Simulation summary

| Compound | Symmetry | Functional | T_c (aniso. Eliashberg) [K] |
|---|---|---|---|
| In2CdPtBa | I4mm, tetragonal | anisotropic Eliashberg theory in PBEsol | 1.5 |